Calculated properties

Within rev-vdW-DF2//r2SCAN+rVV10, the reaction Al* + 3 F* + 3 C2H6(g) → Al vacancy + Al(C2H5)3(g) + 3 HF(g) at a top Al atom (originally bonded to 5 F) on α-AlF3(01-12) at its fivefold site (1.92 nm² cell) (remark: r2SCAN+rVV10 missed its lab check on which materials etch) is found to have a ΔE_overall per atom removed of 10.75 eV.
Within ωB97M-V//r2SCAN+rVV10, the reaction In* + 3 F* + Si(CH3)3(OCH3)(g) → In vacancy + InF2(OCH3)(g) + SiF(CH3)3(g) at a top In atom (originally bonded to 6 F) on InF3(01-12) (1.17 nm² cell) (remark: r2SCAN+rVV10 missed its lab check on which materials etch) is found to have a ΔE_overall per atom removed of 4.68 eV.
Within rev-vdW-DF2//r2SCAN+rVV10, the etch reaction 1/2 In2O3(s) + 3 HCl(g) + CO(g) → InCl3(CO)(g) + 1.5 H2O(g) of bulk In2O3 (Ia-3) (remark: only r2SCAN+rVV10 has a lab check's verdict; the last uptake includes an O atom's return to its site) is found to have a ΔE_overall per atom removed of -0.66 eV.
Within r2SCAN+rVV10, the etch reaction ZnO(s) + 2 HCl(g) + 2 THF(g) → ZnCl2(THF)2(g) + H2O(g) of ZnO bulk (P63mc) is found to have a ΔE_overall per atom removed of -1.59 eV.
Within RPBE//r2SCAN+rVV10, the etch reaction CoCl2(s) + CH3OH(g) → CoCl(OCH3)(g) + HCl(g) of CoCl2 bulk (R-3m) (remark: only r2SCAN+rVV10 has a lab check's verdict) is found to have a ΔE_overall per atom removed of 1.37 eV.
The reaction Hf* + 4 F* + 2 CH3COOH(g) → Hf vacancy + HfF2(CH3COO)2(g) + 2 HF(g) at a top Hf atom (originally bonded to already come out onto the surface, 6.3 Å from its site, and has 6 F) on fluorinated monoclinic HfO2(-111), with 18.3 F per nm² (in a rebuilt form of the surface, 1.31 nm² cell) was studied in HSE06-D3(BJ)//r2SCAN+rVV10 (remark: r2SCAN+rVV10 missed its lab check on which materials etch; the surface has many rebuilt forms, and lower ones may exist; the surface is metastable, as it has a lower form), where its ΔE_overall per atom removed equals 2.75 eV.
The reaction Mg* + 2 Cl* + 2 N2H4(g) → Mg vacancy + MgCl2(N2H4)2(g) at a top Mg atom (originally bonded to 5 Cl) on MgCl2 (10-14) surface (1.56 nm² surface cell) was studied in rev-vdW-DF2//r2SCAN+rVV10 (remark: not checked against measurements), where its ΔE_overall per atom removed equals 0.54 eV.
Within rev-vdW-DF2//r2SCAN+rVV10, the etch reaction LaF3(s) + 3 HI(g) → LaI3(g) + 3 HF(g) of LaF3 bulk (P-3c1) (remark: only r2SCAN+rVV10 has a lab check's verdict) is found to have a ΔE_overall per atom removed of 4.46 eV.
The reaction Hf* + 4 F* + 2 CH4(g) → Hf vacancy + HfF2(CH3)2(g) + 2 HF(g) at a top Hf atom (originally bonded to 6 F) on amorphous HfF4 (1.39 nm² cell) was studied in RPBE//r2SCAN+rVV10 (remark: r2SCAN+rVV10 missed its lab check on which materials etch; one site of one small amorphous model), where its ΔE_overall per atom removed equals 5.26 eV.
The reaction Al* + 3 F* + 3 H2O(g) → Al vacancy + Al(OH)3(g) + 3 HF(g) at a top Al atom (originally bonded to 3 O and 3 F) on fluorinated α-phase Al2O3(0001) with 15.3 F per square nanometre (1.37 nm² surface cell) was studied in rev-vdW-DF2//r2SCAN+rVV10 (remark: r2SCAN+rVV10 missed its lab check on which materials etch), where its ΔE_overall per atom removed equals 5.41 eV.
Within rev-vdW-DF2//r2SCAN+rVV10, the reaction Ga* + 3 F* + Hhfac(g) → Ga vacancy + GaF2(hfac)(g) + HF(g) at a top Ga atom (originally bonded to 6 F) on six-coordinated surface site of GaF3(01-12) (2.01 nm² surface cell) (remark: r2SCAN+rVV10 missed its lab check on which materials etch) is found to have a ΔE_overall per atom removed of 2.94 eV.
Within ωB97M-V//r2SCAN+rVV10, the reaction Sc* + 3 F* + 3 CH4(g) → Sc vacancy + Sc(CH3)3(g) + 3 HF(g) at a top Sc atom (originally bonded to 6 F) on six-coordinated surface site of ScF3(100) (1.62 nm² surface cell) (remark: r2SCAN+rVV10 missed its lab check on which materials etch; includes a rearrangement of the surface; the vacancy's form may be peculiar to r2SCAN+rVV10) is found to have a ΔE_overall per atom removed of 12.52 eV.